First-principles data

Task: estimate the r2SCAN ΔSCF on r2SCAN+rVV10 geometries result for a surface Ge atom (bonded to 3 Ge, and to Si of the adsorbate; 0.4 Å below the adsorbate-free surface's top heavy atom) beside the adsorbed product of the step SiH2(NEt2)2 → SiH2(NEt2)* + NEt2* on bare Ge(100), with buckled dimers (p(2×2)) (coverage 0.78 per nm²) (remark: its lab check passed, but had no case like this; a 3p hole stands in for the 3d one; the product may have lower forms).
Answer: Ge 3d5/2 BE (vs. E_vac of the adsorbate-free surface, one-point calibration to experiment) 33.52 eV, germanium 3d5/2 core-electron binding energy shift (ΔCEBE) from the same level in the substrate -0.28 eV, Ge 3d5/2 XPS shift due to initial-state effects, measured from the substrate's own peak -0.36 eV and final-state (screening) contribution to the Ge 3d5/2 binding energy shift from the substrate line 0.08 eV